Computed values

According to r2SCAN+rVV10, the band of the bend of CH bonded to two C and two Mo (mixed with the skeletal bend at CH bonded to two C and two Mo; the 7th highest in wavenumber of 7 such; 3 modes per cell) at the reacting site after the step RuCp2 → Ru(C5H5)* + C5H5* on pristine Mo(110) (1.1 nm² cell) (remark: the product may have lower forms) has a relative weight of the specified vibration in the band of 58 %. At the RPBE ΔSCF on r2SCAN+rVV10 geometries level, a C atom (in C6MoO6; bonded to O and Mo, and to 3 Ta of the surface; one of 4 alike) of reacted Mo(CO)6 (split into C5MoO5 (on Ta) and CO (on Ta)) on bare θ-TaN(0001), ending in Ta (coverage 1.12 per nm²) (remark: not checked against measurements; the surface is metastable, as it has a lower form; other products may be lower) shows a C 1s core-level shift (work function of the adsorbate-free surface added) with respect to C bound to O and Mo in gaseous molybdenum hexacarbonyl of -3.66 eV. At the r2SCAN molecular dynamics level, the recoil ejection of Co from the surface of bare Co(0001) (kick 50° from the outward normal at a random open azimuth to the Co atom, which has 9 Co-Co bonds to the surface and is outermost, 0.63 nm² cell at 0 K, one trajectory after a recoil of 8.514 eV) shows a pull-back force on Co at 15.34 fs of -0.18 eV/Å, a pull-back force on Co at 31.28 fs of -1.47 eV/Å, a pull-back force on Co at 43.98 fs of 0.87 eV/Å, a pull-back force on Co at 57.28 fs of 1.87 eV/Å, a pull-back force on Co at 74.25 fs of 1.92 eV/Å and a pull-back force on Co at 93.28 fs of 1.56 eV/Å. According to HISS, the F_O defect in a-In-Ga-O (In/Ga = 1/5) (mean over sites, Fermi level at the conduction band minimum, against ½F2 and ½O2) (remark: a learned potential made the glass; not checked against measurements) has a formation energy in charge state +1 of 0.15 eV. According to HSE06, Zn on Ti's site in tetragonal SrTiO3 (I4/mcm) (charge -1, spin 1/2, about C1 symmetry, nucleus: O with 2 Ti at 1.89 to 2.08 Å and 3 Sr at 2.70 to 2.79 Å, 5.1 Å from the atom with the most spin) (remark: this charge is never the stable one; some of the distortion may be the host's own) has a ¹⁷O A-tensor eigenvalue of smallest magnitude of 0.34 MHz, a ¹⁷O A-tensor eigenvalue of intermediate magnitude of 0.45 MHz, an oxygen-17 hyperfine interaction tensor eigenvalue farthest from zero of -18.2 MHz and a core spin-polarisation contribution to A$_{iso}$(¹⁷O) of 5.38 MHz. At the PBE0-D3(BJ) on r2SCAN+rVV10 geometries level, the reaction Al-O + HBr → Al-Br + H-O of one molecule with one Al-O bond in non-crystalline Al$_2$SiO$_5$ (at the bond with the lowest transition state found) (remark: barely checked against measurements; a learned potential made the glass; probably about 0.2 eV too low, to judge by coupled cluster on molecules; the search is unsure in glasses with a metal; the molecule may have easier ways to react) shows an energy barrier relative to the most stable pre-reaction complex at the bond of 0.40 eV. According to RPBE//r2SCAN+rVV10, the etch step (*N)3SiF + HF(g) → (*N)2SiF2 + *NH (HF breaking the Si-N back bond, with a neighbouring group of the surface as the proton's relay) on NH$_2$/NH-terminated a-Si$_3$N$_4$ (4.3 NH$_2$ nm⁻², 4.3 NH nm⁻²) (at the Si that starts bonded to F at 1.61, N at 1.74, N at 1.74 and N at 1.75 Å, whose 1.74 Å bond breaks, 1.16 nm² cell) (remark: not checked against measurements; a proton is already shared or passed in the adsorbed state; one patch of a glass that a learned potential made; one site of one small amorphous model; the surface is metastable, as it has a lower form) has an energy of adsorption before reaction (negative = favourable) of -0.48 eV. According to HSE06 on r2SCAN geometries, an O atom (bonded to 2 Ga and 1 Zn at 1.81 to 1.96 Å) in amorphous Ga-Zn oxide (Ga:Zn = 1:2) (defect-free, quenched sample 3) (remark: such values missed their lab check; a learned potential made the glass) has a nuclear quadrupole coupling constant C_Q of ¹⁷O of 5.99 MHz.